Calculated properties

Crystal & Space group & Functional & Remark & Formation energy per atom [eV atom⁻¹] \\
\hline
Li2H4O2BrI & Pmm2 & DFT-LDA & - & -1.5 \\
V3In & Cmmm & SCAN & doubtful: it includes the strain energy of another functional's geometry & 0.1 \\
Ta2W5 & I4/mmm & rev-vdW-DF2 & doubtful: it includes the strain energy of another functional's geometry & -0.1 \\
Ba2Mg3Ag & R-3m & HSE06 hybrid DFT & doubtful: it includes the strain energy of another functional's geometry & -0.1 \\
Sr4Ir4AlSnSi2 & I4mm & MACE-MPA-0 (machine-learned potential) & - & -0.6 \\
RbPSSe2 & Immm & TM & - & -0.6 \\
V3SnN & Pm-3m & LAK & - & -0.5 \\
CsAgSnCl6 & P312 & r2SCAN meta-GGA & - & -1.3 \\
LaAlS2 & P21/m & DFT (PBEsol) & - & -1.5 \\
Fr2AsIBr4 & I4mm & PET-MAD-S 1.6 (machine-learned potential) & - & -1.3 \\
AlIn3S4 & Pm-3m & DFT (PBEsol) & - & -0.4 \\
Y2TiNbGe2 & P-4m2 & DFT (PBEsol) & - & -0.7 \\
SnSi4O9 & C2 & WC & doubtful: it includes the strain energy of another functional's geometry & -2.5 \\
ordered In1.5Al1.5NAs2 & P3m1 & MACE-MPA-0 (machine-learned potential) & - & -0.2 \\
HfV3P2 & I4mm & MACE-MPA-0 (machine-learned potential) & - & -0.8 \\
AlSbO4 & P21/c & DFT (PBEsol) & - & -2.1 \\